Simulation summary

Q: What does r²SCAN-D4/SMD//B3LYP-D4 give for the aqueous reaction B(NH2)2(NHB(NH2)2) + H3PO4 → B(NH2)3 + P(O)(OH)2(OB(NH2)2) (undissociated molecules at 1 mol/L in pure water, no explicit solvent) (remark: checked against only a few measurements)?
A: The reaction free energy at 25 °C is -52.1 kJ/mol.

Task: estimate the r²SCAN-D4/SMD//B3LYP-D4 result for the aqueous reaction H2O + GeF3(NH2) → NH3 + GeF3(OH) (undissociated molecules at 1 mol/L in pure water, no explicit solvent) (remark: checked against only a few measurements).
Answer: reaction free energy at 25 °C -6.4 kJ/mol